- KCoCl3 in P63/mmc, (10-10) surface, 5.9 Å film: DFT-r2SCAN total magnetic moment per atom 0.60 μ_B/atom
- Fe4Co in Fmmm, (001) surface, 9.9 Å film: r²SCAN+rVV10 workfunction 4.95 eV
- trigonal GaAl5N6 in P3m1, No. 156, C_N center (site 5 of 6), C doping level: 5.56%: DFT-r2SCAN total spin magnetic moment of the cell 1 μ_B, largest local spin magnetic moment μ_spin 0.292 μ_B
- stishovite (SiO2) in P42/mnm, (100) surface, 8.4 Å film: r²SCAN+D3(BJ) specific surface energy 1.64 J m-2; vs measured: SiO2 (amorphous): mean surface energy 0.27 J/m² (surface enthalpy)
- trigonal Nb2W4Mo3 in P-3m1, No. 164, neutral Nb_Mo center (next to 8 W), pure-element reservoirs, 36-atom supercell: SOGGA (remark: doubtful: it includes the strain energy of another functional's geometry) formation energy E_f -0.17 eV
- Ca6S5 in C2/m, (010) surface, 6.0 Å film: SOGGA VBM depth below vacuum 3.37 eV
- monoclinic TiMo2S6 in Cm, No. 8: rVV10 average DOS within approximately ±0.2 eV of the Fermi level 0.433 states/eV per atom
- Ti4NbMo3Fe4 in P2/m: DFT-r2SCAN average DOS within approximately ±0.4 eV of the Fermi level 0.964 states/eV per atom
- hexagonal BaAlBO3F2 in P63/m, No. 176, neutral Vac_Al center, pure-element reservoirs, 48-atom supercell: MACE-MPA-0 (machine-learned potential) formation energy E_f 10.74 eV
- rock-salt HfC in Fm-3m, F substituting for C, 1 in 16: r²SCAN+SOC (remark: doubtful) substitutional energy -2.93 eV
- tetragonal ordered Ba0.5Ca0.5Te2 in P4/nbm, No. 125: DFT-PBEsol arithmetic mean of the Voigt and Reuss shear moduli 20.22 GPa, Hill-averaged Young's modulus 51.36 GPa, C11 59.34 GPa, C12 39.04 GPa, C13 21.32 GPa, C33 56.49 GPa
- rhombohedral ordered Ga0.5Al0.5Sb in R3m, No. 160, Zn_Ga center (site 2 of 2), 1-in-8 replacement: DFT-HSE06 computed widest DOS gap near the Fermi level E_F 1.044 eV, computed energy of the lowest unoccupied state relative to the highest occupied state 0.000 eV
- 3C-carborundum in F-43m, No. 216, Nb_Si center, 1-in-27 replacement: DFT-r2SCAN lattice parameter a 4.376 angstrom, average distance from the impurity site to the 4 nearest atoms 2.033 angstrom, relative change in volume per atom 1.353 %
- β-magnesium molybdate, Ta_Mo center (site 2 of 2), 1-in-4 replacement: DFT-PBEsol substitutional energy 0.15 eV
- TaSn2 in I4/mcm, Ga substituting for Sn, 1 in 16: DFT-r2SCAN lattice parameter a 6.946 angstrom, lattice parameter c 5.566 angstrom, average distance from the impurity site to the 15 nearest atoms 3.366 angstrom, relative change in volume per atom 0.425 %
- orthorhombic Au3Cu in Pmmn, No. 59, Hg_Au center (site 2 of 2), 1-in-24 replacement: PBEsol+D3 average DOS within approximately ±0.4 eV of the Fermi level 0.269 states/eV per atom
- ScHf2Zr4 in R-3m, (0001) surface, 17.9 Å film: DFT-r2SCAN workfunction 4.38 eV
- monoclinic Cs2K2OsO4 (010) in C2/m, No. 12, 9.6 Å thick layer: DFT-r2SCAN total magnetic moment per atom 0.22 μ_B/atom
- tetragonal ordered Ba0.5Sr0.5PtAl6 in I4/mmm, No. 139: DFT (LDA) (remark: doubtful: it includes the strain energy of another functional's geometry) formation energy referenced to the P4/mmm phases of BaPtAl6 and SrPtAl6 0.493 meV per atom
- tetragonal TaNbSn (100) in I4mm, No. 107, 7.0 Å thick layer: HISS+SOC workfunction 3.92 eV
- HfVGa, slab cut parallel to the (100) plane, slab thickness of about 9 Å, indexed in the ordered cell, Ga atoms nearest the surface replaced with Al: DFT-HSE06 workfunction 4.03 eV
- tetragonal CaMg6VO8 in P4/mmm, No. 123: DFT-PBEsol (remark: doubtful: the moment doesn't fit the electron count, so bands are partly filled on this k-mesh) largest local spin magnetic moment μ_spin 2.244 μ_B
- InGa2Y2ScN6 in Amm2: PET-OMat-S (machine-learned potential) highest Gamma-point phonon wavenumber of the calculated cell 706.3 1/cm
- triclinic Na3Cu3P2Se2S6 in P1, No. 1: DFT-PBEsol (remark: doubtful) hole effective mass (harmonic mean over directions) 1.254 m0
- monoclinic LiCa2RuO6 in P21/c, No. 14: optPBE-vdW average DOS within approximately ±0.4 eV of the Fermi level 0.456 states/eV per atom, spin polarization near E_F 37.47 %, largest local spin magnetic moment μ_spin 0.583 μ_B
- cubic Cu3ZnTe4 in P-43m, No. 215, neutral Cu_Te center, pure-element reservoirs, 32-atom supercell: MACE-MPA-0 (machine-learned potential) formation energy E_f 1.71 eV
- monoclinic ScIn2GaAl3N7 in Cm, No. 8: DFT-PBEsol formation energy from the elements -0.93 eV atom⁻¹
- Hf2WSi2 in P4/mbm, (100) surface, 13.2 Å film: DFT-PBEsol computed VBM–CBM gap 0.00 eV
- rhombohedral Na2PbMnBr6 in R3, No. 146, neutral Vac_Na center (site 2 of 2), supercell of 30 atoms: HISS computed widest DOS gap near the Fermi level E_F 3.891 eV, computed energy of the lowest unoccupied state relative to the highest occupied state 0.000 eV, total spin magnetic moment of the cell 14 μ_B, largest local spin magnetic moment μ_spin 4.694 μ_B
- YZr2Zn in P4mm, (110) surface, 9.3 Å film: DFT-HSE06 average DOS within approximately ±0.2 eV of the Fermi level 0.879 states/eV per atom
- tetragonal TaW2Mo5 in I4/mmm, No. 139, neutral W_Ta center, pure-element reservoirs, 32-atom supercell: PET-MAD-S 1.6 (machine-learned potential) formation energy E_f 0.54 eV
- rhombohedral AgSnBi in R-3m, No. 166: PBEsol+D3(BJ) average DOS within approximately ±0.2 eV of the Fermi level 0.304 states/eV per atom